* cubic W (space group Im-3m, No. 229), kink in the [001]-oriented step on the (110) surface, 9-fold coordinated W site (neighbors within 3.28 Å) on vicinal (14 7 -1) with 6.7 Å wide terraces and a kink–kink distance of 11.0 Å, no reconstruction: DFT-PBEsol outward displacement from the bulk site (normal to the vicinal surface) -0.12 Å, mean change in its bond lengths from the bulk -2.1 %, centre of its occupied d states (relative to the Fermi level) -2.35 eV